Calculated properties

formula; space group; method; remark; mixing energy relative to BaNiGa2 and BaCoGa2 in the Cmcm structure [meV/atom]
Ba4Co3NiGa8; Cm; r2SCAN+rVV10; doubtful: it includes the strain energy of another functional's geometry; -0.335